Calculated properties

tetragonal BGa$_4$P$_5$ (I$\bar{4}$m2) by DFT (r2SCAN) => electron band mass 0.36 m₀
hexagonal Al$_3$Ir$_2$Sc (P6/mmm) by MACE-MPA-0 (machine-learned potential) => lowest q = 0 optical phonon frequency ν$_{opt}$ (minus sign if imaginary) -98.95 cm-1
SrCu2Ag3 (R3m) by DFT (PBEsol) => cell volume per atom 18.5 Å^3/atom
orthorhombic ClGa (Cmcm), -0.8% uniaxial strain along [001] by rVV10 => a-axis lattice constant 3.771 Å, unit cell dimension c 4.746 Å, mass density 3.382 g cm⁻³, average nearest-neighbor distance 2.459 Å, shortest Cl–X distance (X in the first shell) 2.459 Å, first-shell Cl bond distance (max.) 2.459 Å
tetragonal AgGa$_2$NaS$_4$ (I$\bar{4}$) by DFT (r2SCAN) => heat of formation -0.89 eV atom⁻¹
rhombohedral AsAuSr$_2$ (R$\bar{3}$m) by M06-SX => calculated lowest direct band-gap energy E$_{dir}$ 0.978 eV, hole eff. mass (directional harmonic avg.) 0.313 m₀
monoclinic Ge$_3$S$_3$SeSn$_3$Te$_2$ (Cm) by hybrid DFT (HSE06) (remark: doubtful: it includes the strain energy of another functional's geometry) => mixing energy relative to Sn$_3$Ge$_3$Se$_4$Te$_2$ and Sn$_3$Ge$_3$S$_4$Te$_2$ in the Cm structure 0.142 meV/atom
rhombohedral C$_4$Si$_3$Ti (R3m) by mBEEF => calculated lowest direct band-gap energy E$_{dir}$ 1.862 eV